{"compound": "hexagonal Th3IrPt2Ga3", "space_group": "No. 189", "method": "r2SCAN", "volume per atom [Å^3/atom]": 21}
{"compound": "orthorhombic CsTa3Te3", "space_group": "No. 71", "method": "r2SCAN+rVV10", "volume per atom [Å^3/atom]": 31}
{"compound": "rhombohedral Li2NiSi", "space_group": "No. 166", "method": "r2SCAN", "volume per atom [Å^3/atom]": 12}
{"compound": "LaSnSbO6", "space_group": "R3", "method": "HSE06", "volume per atom [Å^3/atom]": 14}
{"compound": "tetragonal SrGa2Sn2", "space_group": "No. 139", "method": "r2SCAN", "volume per atom [Å^3/atom]": 26}
{"compound": "tetragonal NiGa2Se4", "space_group": "No. 87", "method": "r2SCAN+rVV10", "volume per atom [Å^3/atom]": 23}
{"compound": "RhBe2", "space_group": "I4/mmm", "method": "r2SCAN", "volume per atom [Å^3/atom]": 10}
{"compound": "trigonal Zn14I2O21", "space_group": "No. 147", "method": "r2SCAN", "volume per atom [Å^3/atom]": 11}